First-principles data

crystal	symmetry	case	functional	result
O6P2V	C2/c	element: V	harmonic phonons in HSE06 (as a correction to r2SCAN's, with PBEsol+U's Born charges)	HSE06 frequency of the softest zone-centre optic mode (negative when imaginary) 100 cm-1; ω_max(Γ) (HSE06, no LO-TO splitting) 1291 cm-1; phonon ω_min over cell-doubling q (HSE06, < 0 if imaginary) 64 cm-1; largest imaginary phonon frequency (HSE06, given as negative, 0 if none) 0 cm-1; highest phonon wavenumber from the HSE06 hybrid functional 1382 cm-1; ⟨ωph⟩ (HSE06) 537 cm-1
Al2HfO5 (aluminum hafnium oxide)	Cmcm	-	harmonic phonons in HSE06 (as a correction to r2SCAN's)	HSE06 frequency of the softest zone-centre optic mode (negative when imaginary) -40 cm-1; ω_max(Γ) (HSE06, no LO-TO splitting) 867 cm-1; phonon ω_min over cell-doubling q (HSE06, < 0 if imaginary) -127 cm-1; largest imaginary phonon frequency (HSE06, given as negative, 0 if none) -127 cm-1; phonon ω_max (HSE06) 934 cm-1